Calculated properties

Calculations on Al_Hf in orthorhombic hafnia [Pca2₁] (net spin 1 μB at charge 0 and 0 μB at charge -1) with DD-r2SCAN (remark: the same atoms are lower as another defect; such values missed their lab check) yield a ΔE_rel at q = 0, initial geometry q = -1 of 1.36 eV, a S_HR in charge state 0, from the geometry of charge state -1 of 43, an effective phonon frequency ħΩ for charge state 0 in the 0/-1 configuration coordinate diagram of 27 meV, a ΔE_rel at q = -1, initial geometry q = 0 of 1.55 eV, a S_HR in charge state -1, from the geometry of charge state 0 of 45 and an effective phonon frequency ħΩ for charge state -1 in the 0/-1 configuration coordinate diagram of 31 meV.
Calculations on gaseous LaPhCl2 (name: dichloro(phenyl)lanthanum) with ωB97X-D3(BJ) yield a q_Hirshfeld(La) of 0.89 e, a Hirshfeld fragment charge, C6H5 of -0.20 e and a Hirshfeld charge on each Cl atom of -0.34 e.
With B3LYP-D4/C-PCM, we obtain for the third transition state in the aqueous cleavage of the Si-N bond of Si(NHSiH3)2(NH2)-NH2 (a cluster model of silicon nitride) by H2PO4⁻ (3 further explicit waters, etchant at 1 mol/L, associative path; at this point: Si-N breaks) a distance between the central Si and the leaving N of 2.614 angstrom and an imaginary frequency (absolute value) of 110 cm⁻¹.
Calculations on the removal of one surface atom as H2O(g) on rearranged form of fluorinated α-Al2O3(1-102), with terminal F and bridging F, after adsorbing 3.3 HF per nm² (1.22 nm² cell) with r2SCAN+rVV10 (remark: not checked against measurements; a rebuilt layer, which a real surface needn't reach; an upper bound) yield a lowest-energy removal cost among the sites examined, any ligands taken off the surface of 2.99 eV.
With r²SCAN, we obtain for a Zn atom (bonded to 3 O and 1 H; to 5 O without the defect; 1.74 Å from the defect) at an O vacancy with one H 3.5 Å away (charge -1; as H on metal; the missing O was bonded to 1 In and 3 Zn; the metals nearest to the vacant site are Zn at 1.5 Å, Zn at 2.0 Å, Zn at 2.1 Å, In at 2.1 Å and In at 3.5 Å) in amorphous In-Zn-O with In:Zn = 1:3 (remark: not checked against measurements; a learned potential made the glass; it may ionize in a larger cell; metals trap two of the electrons, and in HSE06 such forms are almost never as stable as charge +1; without the cell's charged background, about 0.2 eV higher per unit of positive charge; with the core hole its sign may differ) a Zn 1s binding energy shift in the initial-state approximation, relative to the Zn mean in the pristine film of 0.67 eV and a defect-induced initial-state shift in the Zn 1s binding energy of the same atom of 0.47 eV.
Calculations on an In atom (neighbours O at 2.06, 2.10, 2.14, 2.19 and 2.45 Å; nearest metal In at 3.09 Å; 2.26 Å from the defect) at an O vacancy (charge +2; the missing O was bonded to 3 In; nearest metals In at 2.3 Å, In at 2.5 Å, In at 2.8 Å, In at 3.0 Å and In at 3.1 Å) in In-Ga-Zn oxide (amorphous, 4:1:1 metal atomic ratio) with LAK ΔSCF on r2SCAN geometries (remark: not checked against measurements; a learned potential made the glass; without the cell's charged background, about 0.2 eV higher per unit of positive charge) yield an In 3d core-level shift (CLS) from the mean In binding energy in the pristine film of 0.71 eV.
With PBEsol, we obtain for monoclinic (P21/c) HfO2 with Ca on 6.25% of the cation sites and Nb on 12.5% of the cation sites (stress-free, one quasi-random Hf26Nb4Ca2O64 cell) a tr(ε^S)/3 (static, relative) of 19.7, a lowest principal static dielectric constant at constant strain of 15.9, an ε_2^S (static, ε_1^S ≤ ε_2^S ≤ ε_3^S, principal values) of 20.6 and a largest principal static dielectric constant at fixed strain of 22.6.
With PBE0-D3(BJ) on r2SCAN+rVV10 geometries, we obtain for the reaction Se-Se + H2S → Se-SH + H-Se of one molecule with one Se-Se bond in a-GeSe₂ (at one 2.36 Å bond picked as typical, with the attacked Se bonded to 1 Se and 1 Ge, and the leaving Se to 1 Ge and 1 Se at an angle of 98° to the bond) (remark: the same calculation in r2SCAN+rVV10 missed its lab check on reaction energies; a learned potential made the glass) a reaction energy ΔE referenced to the isolated molecule and the bare glass, negative if favorable of 0.21 eV.
Calculations on the V_Al-Si_Al associate in aluminum nitride (charge 0, spin 1, about C1 symmetry, nucleus: Al with 4 N at 1.87 to 1.89 Å, 1.89 Å from the atom with the most spin) with DD-PBE0 on HSE06 geometries (remark: the isotropic part lacks core polarization) yield a ²⁷Al Fermi contact coupling A_iso of -12.5 MHz and a ²⁷Al anisotropic hyperfine constant b (A∥ = a + 2b) of 0.73 MHz.
Calculations on NH3 adsorbed on Mo(321) precovered with 6.3 I per nm² (1.11 nm² cell) with rev-vdW-DF2 yield a total net Bader charge summed over the adsorbate atoms of 0.06 e, a work function change upon adsorption, ΔΦ of -0.30 eV and a wavenumber of the stiffest harmonic adsorbate mode of 3404 cm⁻¹.
Calculations on the reaction cyclo[C(CHC)CCCHCH]* → cyclo[CCCCHCH]* + CHC* on Ru(10-15) precovered with 8.9 O per nm² (1.35 nm² cell) with optB88-vdW//rev-vdW-DF2 (remark: not checked against measurements; the layer rearranges into a higher form than its reference, and a lower one may exist; the search may have missed a lower arrangement of the layer) yield an energy change of the surface reaction, each species adsorbed on its own of 0.74 eV.
Calculations on the gas-phase reaction Ru(OH)₂Cl₂ + H₂O → Ru(OH)₃Cl + HCl with transition-state theory with Eckart tunneling on PW6B95-D3(BJ)//ωB97X-D3(BJ) (remark: the same calculation in ωB97M-V missed its lab check on rates; overstated, as the saddle lies below the reactants) yield a log10(k_∞/cm³ molecule⁻¹ s⁻¹) at 100 °C of -14.0, a log10(k_∞/cm³ molecule⁻¹ s⁻¹) at 200 °C of -14.0, a log10(k_∞/cm³ molecule⁻¹ s⁻¹) at 300 °C of -13.9 and a log10(k_∞/cm³ molecule⁻¹ s⁻¹) at 400 °C of -13.8.